Calculated properties

Calculations on VCa2N3 (space group #15) with r²SCAN yield a theoretical smallest valence-to-conduction band gap at the same k-point of 2.130 eV.
Calculations on calcite-type gallium orthoborate (space group #167) with r²SCAN yield a theoretical smallest valence-to-conduction band gap at the same k-point of 4.983 eV.
With r²SCAN, we obtain for ZrAg2BaTe4 (space group #35) a theoretical smallest valence-to-conduction band gap at the same k-point of 1.804 eV.
Calculations on Sn2ZnGeO4 (space group #8) (at 4 gigapascals) with HSEsol yield a theoretical smallest valence-to-conduction band gap at the same k-point of 1.869 eV.